DFT results

At the DFT (PBEsol) level, GeSi3 (P-4m2, tetragonal) ((001) biaxial strain, ε = -4.5%) shows a volume of 19.6 Å³/atom.
At the vdW-DF-cx level, MgZn5Se3Te3 (P3m1) (remark: doubtful: the differences between the cells may be largely numerical noise or rounding) shows a conduction-band effective mass of 0.12 m0.
According to DFT (PBEsol), AlInP2 (P3m1, trigonal) (uniaxial strain ε = +3% along [1-100]) has an average transverse strain of -0.792 %.
According to revPBE, cubic PbHfO3 (Pm-3m) (remark: doubtful: it includes the strain energy of another functional's geometry) has an E_f of -2.36 eV/atom.
According to PET-OMAD-S (machine-learned potential), a sheet of HgSiCSe (+6% biaxial strain in its plane) has a lowest zone-center optical phonon frequency (negative if imaginary) of 55.63 cm^-1.
At the PET-MAD-S 1.6 (machine-learned potential) level, yttrium hexaboride (Pm-3m, cubic) (constrained to the LaB6 lattice) (remark: without LO-TO splitting) shows an ω_max(Γ) of 1233 cm^-1.
At the PBE+U level, GaMnSr3O6 (C2/c, monoclinic) shows a total magnetic moment per atom of 0.00 μB/atom.
According to PW91, Al4TiLa (P6/mmm, hexagonal) (uniaxial strain ε = +3% along [11-20]) has an electronic DOS in a window of about ±0.2 eV centered on the Fermi energy of 0.648 states/eV per atom.
At the PET-OMAD-S+D3(BJ) (machine-learned potential) level, AgLuCs2I6 (Fm-3m, cubic) shows a volume of 38.8 Å³/atom.
At the PBEsol+U level, SnTi2Ba3O9 (Cmmm, orthorhombic) (remark: doubtful) shows a hole eff. mass (directional harmonic avg.) of 1.136 m0.
At the DFT (LDA) level, antifluorite magnesium plumbide (constrained to the Mg2Sn lattice) shows a bulk modulus of 52 GPa. In experiments on unstrained Mg2Pb (Fm-3m), the bulk modulus is 38.6 GPa (Voigt average from measured stiffnesses).
According to DFT (PBEsol), HfSi4C5 (I-4m2, tetragonal) has a theoretical energy gap of 0.50 eV.
At the DFT (PBE) level, Mo3WS4Se4 (Pm, monoclinic) ((001) biaxial strain, ε = -1%) (remark: doubtful) shows a conduction-band effective mass of 0.56 m0.
At the RPBE level, CuInCl4 (Cmmm) (at 6 GPa) shows a volume of 22.3 Å³/atom.
According to DFT (PBE), NiCoFe (P3m1, trigonal) has an electronic DOS in a window of about ±0.2 eV centered on the Fermi energy of 1.191 states/eV per atom, a mean Fermi speed of 2.482 10⁵ m/s, a DOS spin polarization near EF of -70.57 % and a highest spin moment of any atom of 2.485 μ_B.
According to Stillinger-Weber (force field), Zn5S3Se2 (R3m) (+2.4% uniaxial strain along [1-100]) has a volume of 21.2 Å³/atom.